r2SCAN gives a Si dangling bond (backed by three O) with added OH near the interface of SiO2 on Si0.75Ge0.25(001) strained to Si (distance from interface 2 into the amorphous SiO2: 3.6 Å) (remark: one site in one model; shallow levels aren't counted; a lower structure may be missing) a stable charge across the gap of Si0.75Ge0.25 of 0.00 e.